formula & system & theory & remark & result \\
\hline
InGaZnO₄ (amorphous) & reaction Ga-O + H2O → Ga-OH + H-O of one molecule with one Ga-O bond, typical Ga–O bond 1.87 Å, attacked Ga with 5 O, leaving O bonded to 1 Ga, 2 Zn and 1 In, angles to the bond 103°, 106° and 131° & r2SCAN+rVV10 & barely checked against measurements; a learned potential made the glass; other bonds change too; probably about 0.2 eV too low, to judge by coupled cluster on molecules; the search is unsure in glasses with a metal; includes the molecule's move from another atom, where it may react more easily; the attacked bond doesn't fully break & E_a (from the molecule's lowest state next to the bond) 1.20 eV \\
otherwise clean Si(001)-2×1 & reaction GeCl3* → GeCl2* + Cl* (decomposition of an adsorbed fragment; the group's Cl moves to a surface Si atom that is two bonds from its site, and its Ge atom bonds to a surface Si atom that is two bonds from its site) at the two atoms of one dimer (Si-GeCl3 and Si-Cl), 2.36 nm² cell & rev-vdW-DF2//r2SCAN+rVV10 & r2SCAN+rVV10 missed its lab check on barriers; may be too high, as neighbouring dimers tilt alike at a saddle; the path was followed in a higher electronic state; the surface rearranged as it relaxed & E_a (relative to the path's starting point) 0.27 eV; reverse activation energy 0.98 eV \\
amorphous SiO2 of low density & reaction Si-O + HCl → Si-Cl + H-O of one molecule with one Si-O bond, at the bond with the lowest transition state found & rev-vdW-DF2 on r2SCAN+rVV10 geometries & barely checked against measurements; the glass is a bond-switching model; probably about 0.2 eV too low, to judge by coupled cluster on molecules; the attacked bond doesn't fully break & E_a (from the molecule's lowest state next to the bond) 0.89 eV \\
hydroxylated α-Al₂O₃(0001) surface bearing 5.1 terminal OH and 5.1 bridging OH per nm² & reaction O-H* + Si2Cl6 → O-Si(SiCl3)Cl2* + HCl (first ligand exchange; SiCl3 = trichlorosilyl), cell area 1.37 nm² & rev-vdW-DF2//r2SCAN+rVV10 & r2SCAN+rVV10 missed its lab check on barriers; a higher saddle may lie on the way & ΔE‡ relative to the adsorbed reactants 0.15 eV; ΔE‡ relative to separated reactants -0.31 eV; reverse activation barrier E_a,r with respect to the adsorbed products 0.63 eV; overall E_a (max. rise from any state to a later state, incl. desorption) 0.23 eV \\
(111) surface of germanium with every outermost atom terminated by a single hydrogen atom & etch step (*Ge)SiBr3 + H2O(g) → *GeH + SiBr3(OH)(g) (H2O breaking the last Si-Ge back bond), cell area 1.25 nm² & RPBE//r2SCAN+rVV10 & r2SCAN+rVV10 missed its lab check on barriers & reaction barrier measured from the adsorbed initial state 1.51 eV; E(TS) − E(separated reactants) 1.58 eV; reverse activation barrier with respect to the adsorbed final state 2.29 eV; overall E_a (max. rise from any state to a later one, incl. desorption) 1.58 eV \\
Si0.5Ge0.5(100), with OH on each dimer's Si and H on its Ge, on alternate sides of the row & reaction O-H* + InMe3 → O-InMe2* + CH4 (first ligand exchange), 1.22 nm² cell & HSE06-D3(BJ)//r2SCAN+rVV10 & r2SCAN+rVV10 missed its lab check on barriers; one random arrangement of the alloy & activation energy with respect to the adsorbed reactant 0.81 eV; apparent activation energy (TS relative to the separated reactants) -0.26 eV; E_b,rev referenced to the adsorbed products 1.39 eV \\
a-HfF₄ & ligand transfer F* + Zn(CH3)2 → CH3* + ZnF(CH3), which hands CH3 to a top Hf atom (originally bonded to 6 F), 1.39 nm² supercell & ωB97M-V//r2SCAN+rVV10 & r2SCAN+rVV10 missed its lab check on barriers; one site of one small amorphous model & activation barrier from the start of the path 0.07 eV; energy of the transition state relative to the isolated reactants -0.43 eV; reverse barrier height referenced to the adsorbed products 0.24 eV; overall activation barrier including product desorption (maximum energy increase from any state to a subsequent one) 1.87 eV \\
TaN(0001) (θ phase), NH-terminated with every next-layer N site filled by NH & reaction N-Ta(NMe2)4* + N → N-Ta(NMe2)3(NMeCH2)* + NH (hydrogen abstraction by a radical; following N-H* + Ta(NMe2)5 → N-Ta(NMe2)4* + HNMe2; the grafted Ta is bonded to one N of the surface), 0.89 nm² supercell & rev-vdW-DF2//r2SCAN+rVV10 & not checked against measurements; its electronic state is in doubt & activation energy with respect to the adsorbed reactant 0.62 eV; apparent activation energy (TS relative to the separated reactants) 0.18 eV; E_b,rev referenced to the adsorbed products 1.25 eV; effective energy barrier including the desorption step (largest climb from any state to any later state) 1.01 eV \\
(1̄11) crystal plane of beta-phase ZrF₄, as a surface & ligand transfer F* + AlCl(CH3)2 → Cl* + AlF(CH3)2, which hands Cl to a top Zr atom (originally bonded to 6 F), 1.80 nm² supercell & r2SCAN+rVV10 & this method missed its lab check on barriers; a barrierless path may exist; a higher saddle may lie on the way; a lower path may exist & reaction barrier with respect to the adsorbed reactant 0.70 eV; energy of the transition state relative to the isolated reactants -0.63 eV; reverse barrier height referenced to the adsorbed products 0.85 eV; overall activation barrier including product desorption (maximum energy increase from any state to a subsequent one) 1.54 eV \\
otherwise clean InP(001)-2×4 with mixed dimers & reaction AsH2C(CH3)3(g) + Cl* → AsHC(CH3)3* + HCl(g) (exchange with a surface group; the molecule's H atom bonds to the surface group's Cl atom, and the rest of the molecule stays on the surface) at a surface In atom, a neighbouring P bears H, 2.77 nm² cell & RPBE//r2SCAN+rVV10 & not checked against measurements; a higher saddle may lie on the way; the barrier may be largely the molecule's release from another site & ΔE‡ relative to the adsorbed reactants 1.59 eV; ΔE‡ relative to separated reactants 1.61 eV; reverse activation barrier E_a,r with respect to the adsorbed products 0.15 eV; overall E_a (max. rise from any state to a later state, incl. desorption) 1.61 eV \\
hydroxylated anatase TiO2(001), with 4.7 terminal OH per nm² & reaction O-Ti(OEt)3* + H2O → O-Ti(OH)(OEt)2* + EtOH (co-reactant's ligand exchange; following O-H* + Ti(OEt)4 → O-Ti(OEt)3* + EtOH; the grafted Ti is bonded to one O and one OH of the surface), 1.28 nm² cell & rev-vdW-DF2//r2SCAN+rVV10 & r2SCAN+rVV10 missed its lab check on barriers & activation energy with respect to the adsorbed reactant 0.60 eV; apparent activation energy (TS relative to the separated reactants) 0.13 eV; E_b,rev referenced to the adsorbed products 0.65 eV; effective energy barrier including the desorption step (largest climb from any state to any later state) 0.80 eV \\
GaAs(110) surface with every top-layer Ga capped by one OH and every top-layer As capped by one H & reaction O-H* + SiH3(NiPr2) → O-SiH3* + HNiPr2 (first ligand exchange), 1.35 nm² supercell & rev-vdW-DF2//r2SCAN+rVV10 & r2SCAN+rVV10 missed its lab check on barriers & activation energy with respect to the adsorbed reactant 0.65 eV; apparent activation energy (TS relative to the separated reactants) 0.06 eV; E_b,rev referenced to the adsorbed products 1.22 eV; effective energy barrier including the desorption step (largest climb from any state to any later state) 0.65 eV \\